{"formula": "AlCl₃/O-terminated TiN(111), the O filling every site of the would-be next N layer", "case": "non-dissociative adsorption, θ = 1.08 nm⁻²", "xc": "rev-vdW-DF2", "remark": "not checked against measurements; an idealized termination; a bond of the surface opens", "E_ad referenced to 0.5 Al₂Cl₆ [eV]": -0.69}
{"formula": "methyl-terminated amorphous SiO₂ with residual OH (2.8 Si-CH₃ and 1.4 OH per nm²), a model of SiOCH", "case": "reaction Ru(tmm)(CO)3 → Ru(tmm)(CO)2* + CO (Ru(tmm)(CO)3 = tricarbonyl(trimethylenemethane)ruthenium) at a full inhibitor layer of butyl(dimethylamino)dimethylsilane (bound by SiMe2(nBu)(NMe2) + H* → SiC6H15* + C2H7N; 0.7 per nm²), lateral cell area 1.45 nm², under 10 Pa of gas", "xc": "transition-state theory on rev-vdW-DF2//r2SCAN+rVV10", "remark": "not checked against measurements; from a constrained structure, not a true saddle; one patch of a glass that a learned potential made; the slab may have a lower form; with estimated vibrations", "log10 of the net turnover frequency in s⁻¹ at 150 °C, neglecting competing reactions": -19.1, "log10 of the net turnover frequency in s⁻¹ at 250 °C, neglecting competing reactions": -15.5, "log10 of the net turnover frequency in s⁻¹ at 350 °C, neglecting competing reactions": -13.0}
{"formula": "fragmentation of adsorbed Nb(CH₂)(CH₃)₂Cl₂ into Nb(CH₃)₂Cl₂ and CH₂ adspecies on Si-terminated NbSi₂(101̄2)", "xc": "harmonic transition-state theory on rev-vdW-DF2", "remark": "this method missed its lab check on barriers; a bond is so stretched that an adsorbate may be little more than its pieces; the barrier may be far too high, as the path may not begin at the reactant's lowest pose", "lg(k_fwd/s⁻¹) at 200 °C": -0.4, "lg(k_fwd/s⁻¹) at 300 °C": 2.0, "lg(k_fwd/s⁻¹) at 400 °C": 3.6}
{"formula": "polar o-Hf₀.₅Zr₀.₅O₂ with 6.25% of the cations replaced by Ce", "case": "(001) film, biaxial strain ε = 0%, one quasi-random cation arrangement in a Hf₁₅Zr₁₅Ce₂O₆₄ cell", "xc": "r2SCAN+rVV10", "effective coordination number of O": 3.4, "mean bond length around O [Å]": 2.145}
{"formula": "nickel monoaluminide", "sg": "Pm3̄m, No. 221", "case": "Cl at a vacancy trap on the Ni sublattice, Cl with 8 Al and 6 Ni neighbors, including Ni vacancy formation, chemical potentials from gaseous Cl₂ for Cl and the pure element for Ni", "xc": "r2SCAN+rVV10 on rescaled r2SCAN geometries", "remark": "not checked against measurements", "solution energy without ZPE correction [eV]": 3.59, "energy of solution corrected for zero-point vibrations using r2SCAN frequencies [eV]": 3.59}
{"formula": "Cl-terminated Si(100)-(2×1) (one Cl per dimer atom)", "case": "one impact of a neutral 5 eV H atom, incident along the normal, on a line that passes 1.91 Å from Si 1.2 Å below the top and 0.14 Å from Si 2.5 Å below the top, slab at 0 K, depths below the host's highest atom, negative above it", "xc": "r2SCAN molecular dynamics", "remark": "one trajectory, not a mean", "kinetic energy of the impinging particle at a simulation time of 0.3 fs [eV]": 5.04, "kinetic energy of the impinging particle at a simulation time of 2.3 fs [eV]": 5.01, "kinetic energy of the impinging particle at a simulation time of 4.4 fs [eV]": 4.99, "kinetic energy of the impinging particle at a simulation time of 6.4 fs [eV]": 5.04, "kinetic energy of the impinging particle at a simulation time of 8.4 fs [eV]": 5.14, "kinetic energy of the impinging particle at a simulation time of 10.4 fs [eV]": 5.25}
{"formula": "the aqueous cleavage of the Ge-O bond of GeCl(OH)2-OGeH3 (a cluster model of GeO2) by H2O2 (keeping its O-O bond)", "case": "3 further explicit waters, etchant at 1 mol/L, associative path", "xc": "ωB97M-V/SMD//B3LYP-D4", "remark": "this method missed its lab check", "Gibbs free energy of activation ΔG‡ at 25 °C for the greatest climb from the reactants or any previously reached minimum [kJ/mol]": 48.8, "log10 of the pseudo-first-order Eyring rate constant per bond in s⁻¹ at 25 °C and 1 mol/L etchant": 4.3, "per-bond log_10(k_TST/L mol⁻¹ s⁻¹) at 25 °C in the dilute limit": 4.3}
{"formula": "H-transfer step from adsorbed C₂H₂ to the Ru(101̄5) surface, C₂H₂* → CHC* + H*", "xc": "optB88-vdW//rev-vdW-DF2", "remark": "the same calculation in rev-vdW-DF2 missed its lab check", "reaction barrier measured from the adsorbed reactant [eV]": 0.16, "transition-state energy relative to the gas-phase reactant [eV]": -2.93}
{"formula": "monolayer MoSe2 on a polar monolayer of CuBiP2Se6", "case": "2×2 on 1×1 cells, the polar layer strained to fit, the polar layer's dipole away from MoSe2, which lies on its side without the Cu", "xc": "HSE06 on r2SCAN+rVV10 geometries", "remark": "not checked against measurements", "valence band maximum relative to the vacuum above (at K in the supercell's folded zone) [eV]": -5.728, "fraction of the VBM state localized on layer 1 from the bottom [%]": 0.00, "fraction of the VBM state localized on layer 2 from the bottom [%]": 100, "E_CBM − E_vac (top-side vacuum, Γ of the supercell BZ) [eV]": -4.156, "contribution of layer 1 from the bottom to the conduction band minimum [%]": 99, "contribution of layer 2 from the bottom to the conduction band minimum [%]": 1}
{"formula": "gaseous In(allyl)Me⁻", "case": "singlet, anion of: (allyl)(methyl)indium", "xc": "ωB97X-D3(BJ)", "remark": "a structure keeps a stray imaginary mode", "Hirshfeld charge on In [e]": -0.03, "sum of Hirshfeld atomic charges over the allyl ligand [e]": -0.57, "Hirshfeld charge on the CH₃ ligand [e]": -0.40}
{"formula": "reaction Ta(N(CH3)2)5(g) + 3 Al(CH3)3(g) + 2 H2(g) → Al3Ta(s) + 5 CH3NCH2(g) + 9 CH4(g)", "xc": "ωB97M(2) with measured sublimation enthalpies and rev-vdW-DF2's formation energy of the solid", "remark": "the same calculation in ωB97M-V missed its lab check", "reaction enthalpy ΔH at T = 298 K [eV]": 0.27}
{"formula": "polar orthorhombic (Pca21) Hf0.5Zr0.5O2 with Mg on 3.12% of the cation sites and compensating vacancies on 1.56% of the O sites", "case": "(001) film at 0% biaxial strain, one quasi-random Zr16Hf15MgO63 cell, single domain, axis 1 the long one and 3 along the polarization as counted from fluorite", "xc": "DFT (LDA)", "remark": "not checked against measurements", "substrate-clamped piezoelectric constant d33,f in the out-of-plane direction [pm/V]": -3.72}
{"formula": "gas-phase reaction SiH3(NMe2) + NH3 → SiH2(NH2)(NMe2) + H2", "xc": "ωB97M(2)//PBE0-D3(BJ)", "ΔH(298 K) of reaction [kJ/mol]": -53.4}
{"formula": "amorphous In-Ga-Zn oxide (In:Ga:Zn = 1:3:2)", "case": "Zn atom (bonded to 4 O; 3.42 Å from the defect) at interstitial H (charge -1; as H on metal; nearest metals Zn at 1.8 Å, In at 1.9 Å, Ga at 2.7 Å, In at 3.2 Å and Ga at 3.2 Å)", "xc": "DFT (r2SCAN)", "remark": "such values missed their lab check; a learned potential made the glass; usually not the lowest form at this charge", "C_Q (e²qQ/h) of ⁶⁷Zn [MHz]": -22.8, "electric field gradient asymmetry parameter": 0.21}
{"formula": "gaseous ZrH", "case": "name: zirconium monohydride", "xc": "B2GP-PLYP-D3(BJ)//ωB97X-D3(BJ)", "remark": "not checked against measurements; a ground state's spin is unsure; spin-contaminated", "vertical electron affinity EA_v [eV]": 0.67, "adiabatic electron affinity E_ea [eV]": 0.69}
{"formula": "an isolated pair of neutral O and K atoms", "case": "lowest electronic state found, positive if the K end is positive", "xc": "scalar-relativistic r2SCAN", "permanent dipole moment (PDM) at R = 0.1 Å [D]": 2.74, "permanent dipole moment (PDM) at R = 0.125 Å [D]": 2.28, "permanent dipole moment (PDM) at R = 0.15 Å [D]": 1.89, "permanent dipole moment (PDM) at R = 0.2 Å [D]": 1.40, "permanent dipole moment (PDM) at R = 0.25 Å [D]": 1.10, "permanent dipole moment (PDM) at R = 0.3 Å [D]": 0.73}